First-principles data

compound  system  functional  remark  min. Co-Co bond distance [Å]  longest Co-Co bond distance [Å]  r(Co_surf–F_ads) [Å]
bare Co(0001) slab  surface Co atom (bonded to 9 Co, and to F of the adsorbate; level with the adsorbate-free surface's top heavy atom; one of 6 alike) beside reacted ClF3 (split into Cl (on Co) and 3 × F (on Co)), coverage 1.19 per nm²  r2SCAN+rVV10  other products may be lower  2.40  2.57  2.02